Computed values

Crystal	Symmetry	Functional	Remark	Formation energy referenced to the Cm phases of Al4As3Sb and Al4P3Sb [meV/atom]
monoclinic Al4AsP2Sb	No. 8	PBEsol0	doubtful: it includes the strain energy of another functional's geometry	-1.579
monoclinic Al4As2PSb	No. 8	PBEsol0	doubtful: it includes the strain energy of another functional's geometry	6.259